Calculated properties

## GeO2/Ge(001) system with nitrogen incorporation, Ge atom (bonded to 1 F at 1.75 Å and 3 Ge at 2.40 to 2.44 Å; bonded to the added F; 1.1 Å into the Ge from the interface) at a Ge dangling bond (backed by three Ge) with added F (charge 0; 0.7 Å into the Ge from the interface) in a stack
HSE06 ΔSCF results
remark: atoms' shifts narrowly missed their lab check; one small model of the interface
Ge 2p core-level shift relative to the mean binding energy inside defect-free Ge: 0.61 eV

## cubic yttria, complex of a substitutional Ge impurity at the Y site and H at an interstitial site (Ge_Y–H_i), charge 0, on the Y site with 6 O at 2.28 Å, atom: Ge with 3 O at 1.89 to 2.00 Å, part of the defect
r2SCAN ΔSCF results
remark: such values missed their lab check
Ge 2p BE shift referenced to the germanium-on-yttrium defect with charge +1: -1.43 eV
initial-state component of the Ge 2p XPS chemical shift, referenced to germanium substituting for yttrium in the +1 charge state: -1.25 eV
final-state contribution to the Ge 2p core-level shift relative to Ge on the Y site in charge state +1: -0.18 eV

## SiO2/Si0.5Ge0.5(001) stack with the Si0.5Ge0.5 coherently strained to silicon, Ge atom (bonded to 2 Si at 2.36 to 2.38 Å and 2 Ge at 2.42 to 2.43 Å; 3.3 Å from the defect's centre; 7.6 Å into the Si0.5Ge0.5 from the other interface) at interstitial H (charge +1; 8.3 Å into the Si0.5Ge0.5 from the interface) in a stack
PBEsol ΔSCF on HSE06 geometries results
remark: atoms' shifts narrowly missed their lab check; one small model of the interface; the alloy is an ordered stand-in
EB(Ge 2p, with defect) − EB(Ge 2p, same atom without defect): 0.33 eV
Ge 2p binding-energy shift excluding final-state screening, vs. the same atom with no defect: 0.33 eV
Ge 2p ΔBE, final-state part (with defect minus without, same atom): 0.00 eV

## SiO2/Si0.75Ge0.25(001) stack with the Si0.75Ge0.25 coherently strained to silicon, Ge atom (bonded to 4 Si at 2.39 to 2.53 Å; 2.3 Å from the defect's centre; 0.5 Å into the Si0.75Ge0.25 from the interface) at a Ge vacancy (charge 0; 2.1 Å into the Si0.75Ge0.25 from the interface) in a stack
r2SCAN ΔSCF on HSE06 geometries results
remark: atoms' shifts narrowly missed their lab check; one small model of the interface; the alloy is an ordered stand-in
Ge 2p XPS peak shift towards higher binding energy from the mean peak position inside defect-free Si0.75Ge0.25: -0.10 eV